Ag1 Sr2 [C2/m], Ba on the Sr site (3-fold site), 1 in 24 by r2SCAN → DOS within ~0.4 eV of EF 0.819 states/eV per atom
1T-PtSe₂ [P3̄m1], Sn on the Se site, 1 in 18 by r2SCAN → DOS within ~0.4 eV of EF 0.171 states/eV per atom